Computed values

## InGaNSb [P3m1, trigonal], under biaxial strain of -1% in the (0001) plane
GGA-PBEsol results
remark: doubtful
mean Fermi velocity ⟨vF⟩: 4.632 10⁵ m/s

## HfN [P6₃/mmc, hexagonal]
LDA (VWN) results
remark: doubtful
mean Fermi velocity ⟨vF⟩: 5.015 10⁵ m/s